When the Ga–H complex (Ga_Si–Hᵢ) in 4H-SiC in P6₃mc, No. 186 (4H polytype, charge -1, spin 1/2, on the quasi-cubic site of Si, about Cs symmetry, nucleus: Si with 4 C at 1.88 to 1.89 Å, 3.97 Å from the atom with the most spin) is calculated with HSE06 hybrid DFT (remark: this charge is never the stable one; the isotropic part lacks core polarization), the ²⁹Si A-tensor principal component of least magnitude is -26.0 MHz, the ²⁹Si principal hyperfine coupling constant (intermediate in magnitude) is -26.2 MHz and the ²⁹Si A-tensor eigenvalue of greatest magnitude is -35.7 MHz.

When the Al–N complex (Al_Si–N_O) in Si₂N₂O in Cmc2₁, No. 36 (charge 0, spin 1, about C1 symmetry, nucleus: Si with 4 N at 1.69 to 1.75 Å, 1.75 Å from the atom with the most spin) is calculated with HSE06 hybrid DFT (remark: the isotropic part lacks core polarization), the ²⁹Si A-tensor principal component of least magnitude is 23.9 MHz, the ²⁹Si principal hyperfine coupling constant (intermediate in magnitude) is 25.4 MHz and the ²⁹Si A-tensor eigenvalue of greatest magnitude is 25.5 MHz.

When Si-site Re (Re_Si) in beta-Si₃N₄ (charge +1, spin 1, about Cs symmetry, nucleus: Si with 4 N at 1.73 to 1.76 Å, 3.25 Å from the atom with the most spin, mean of 2 alike) is calculated with HSE06 hybrid DFT (remark: the isotropic part lacks core polarization), the ²⁹Si A-tensor principal component of least magnitude is -13.3 MHz, the ²⁹Si principal hyperfine coupling constant (intermediate in magnitude) is -13.5 MHz and the ²⁹Si A-tensor eigenvalue of greatest magnitude is -17.5 MHz.

When the Zn–Ni complex (Zn_Si–Niᵢ) in Si (charge -1, spin 1/2, about Cs symmetry, nucleus: Si with 1 Ni at 2.30 Å and 4 Si at 2.35 to 2.45 Å, 2.3 Å from the atom with the most spin) is calculated with HSE06 hybrid DFT (remark: the isotropic part lacks core polarization), the ²⁹Si A-tensor principal component of least magnitude is -1.77 MHz, the ²⁹Si principal hyperfine coupling constant (intermediate in magnitude) is -2.06 MHz and the ²⁹Si A-tensor eigenvalue of greatest magnitude is -30.1 MHz.

When the Mg–Si complex (Mg_In–Si_In) in bixbyite In₂O₃ in Ia3̄, No. 206 (charge +1, spin 1/2, on the In site with 6 O at a mean 2.18 Å and the In site with 6 O at a mean 2.19 Å, about C1 symmetry, nucleus: Si with 4 O at 1.66 to 1.70 Å, part of the defect, 2.81 Å from the atom with the most spin) is calculated with HSE06 hybrid DFT (remark: a lower, rearranged state exists; the isotropic part lacks core polarization), the ²⁹Si A-tensor principal component of least magnitude is 2.48 MHz, the ²⁹Si principal hyperfine coupling constant (intermediate in magnitude) is 3.60 MHz and the ²⁹Si A-tensor eigenvalue of greatest magnitude is 3.79 MHz.

We ran HSE06 hybrid DFT on B on Si's site next to interstitial F in zinc-blende SiGe in F-43m (an ordered alloy, charge -1, spin 1/2, about C3v symmetry, nucleus: Si with 4 Ge at 2.40 to 2.41 Å, 3.83 Å from the atom with the most spin, mean of 3 alike) (remark: this charge is never the stable one; probably depends on the cell's size; rough, as it's sensitive to the k-mesh; the isotropic part lacks core polarization) and found that its ²⁹Si A-tensor principal component of least magnitude is -9.16 MHz, its ²⁹Si principal hyperfine coupling constant (intermediate in magnitude) is -9.62 MHz and its ²⁹Si A-tensor eigenvalue of greatest magnitude is -9.64 MHz.

We ran HSE06 hybrid DFT on the Si–vacancy complex (Si_Y–V_Y) in C-type Y₂O₃ (charge -1, spin 1/2, on the Y site with 6 O at a mean 2.28 Å and the Y site with 6 O at a mean 2.28 Å, about C1 symmetry, nucleus: Si with 4 O at 1.65 to 1.69 Å, part of the defect, 3.04 Å from the atom with the most spin) (remark: this charge is never the stable one; the isotropic part lacks core polarization) and found that its ²⁹Si A-tensor principal component of least magnitude is 1.57 MHz, its ²⁹Si principal hyperfine coupling constant (intermediate in magnitude) is 2.87 MHz and its ²⁹Si A-tensor eigenvalue of greatest magnitude is 2.98 MHz.

We ran HSE06 hybrid DFT on the Mg–Si complex (Mg_Al–Si_Al) in AlN (aluminum nitride) (charge +1, spin 1/2, about C1 symmetry, nucleus: Si with 4 N at 1.74 to 1.79 Å, part of the defect, 3.78 Å from the atom with the most spin) (remark: the isotropic part lacks core polarization) and found that its ²⁹Si A-tensor principal component of least magnitude is 0.56 MHz, its ²⁹Si principal hyperfine coupling constant (intermediate in magnitude) is 1.24 MHz and its ²⁹Si A-tensor eigenvalue of greatest magnitude is 1.28 MHz.

We ran HSE06 hybrid DFT on the Si–Si complex (Si_Hf–Si_Hf) in polar orthorhombic HfO₂ in Pca2₁, No. 29 (charge +1, spin 1/2, about C1 symmetry, nucleus: Si with 5 O at 1.69 to 1.81 Å, part of the defect, 1.81 Å from the atom with the most spin) (remark: a lower, rearranged state exists; the electron may be partly the host's own; the isotropic part lacks core polarization) and found that its ²⁹Si A-tensor principal component of least magnitude is 31.3 MHz, its ²⁹Si principal hyperfine coupling constant (intermediate in magnitude) is 32.3 MHz and its ²⁹Si A-tensor eigenvalue of greatest magnitude is 33.1 MHz.

We ran HSE06 hybrid DFT on Mg on Al's site next to Si on Al's site in θ-Al2O3 in C2/m (charge -1, spin 1/2, on the Al site with 4 O at a mean 1.77 Å and the Al site with 6 O at a mean 1.93 Å, about C1 symmetry, nucleus: Si with 4 O at 1.68 to 1.77 Å, part of the defect and with the most spin) (remark: this charge is never the stable one; the isotropic part lacks core polarization) and found that its ²⁹Si A-tensor principal component of least magnitude is -629 MHz, its ²⁹Si principal hyperfine coupling constant (intermediate in magnitude) is -630 MHz and its ²⁹Si A-tensor eigenvalue of greatest magnitude is -739 MHz.

We ran HSE06 hybrid DFT on the Si–vacancy complex (Si_Ga–V_Ga) in GaAs (gallium arsenide) (charge 0, spin 1, about C1 symmetry, nucleus: Si with 4 As at 2.36 to 2.40 Å, part of the defect, 6.11 Å from the atom with the most spin) (remark: the ground state is unsure; the isotropic part lacks core polarization) and found that its ²⁹Si A-tensor principal component of least magnitude is -0.38 MHz, its ²⁹Si principal hyperfine coupling constant (intermediate in magnitude) is -0.52 MHz and its ²⁹Si A-tensor eigenvalue of greatest magnitude is -2.05 MHz.

When Ag on Zn's site next to Si on Zn's site in wurtzite ZnO in P63mc (charge +2, spin 1/2, about C1 symmetry, nucleus: Si with 4 O at 1.63 to 1.67 Å, part of the defect, 3.59 Å from the atom with the most spin) is calculated with HSE06 hybrid DFT (remark: the isotropic part lacks core polarization), the ²⁹Si A-tensor principal component of least magnitude is 0.24 MHz, the ²⁹Si principal hyperfine coupling constant (intermediate in magnitude) is 0.29 MHz and the ²⁹Si A-tensor eigenvalue of greatest magnitude is -0.36 MHz.